1. gas-phase reaction MoCl5(NCMe) → MoCl5 + MeCN, NCMe: acetonitrile: ωB97M-V//PBE0-D3(BJ) (remark: this method missed its lab check) Gibbs energy of reaction at 298 K and 1 bar 17 kJ/mol, Gibbs energy of reaction at 500 K and 1 bar -14 kJ/mol, Gibbs energy of reaction at 700 K and 1 bar -44 kJ/mol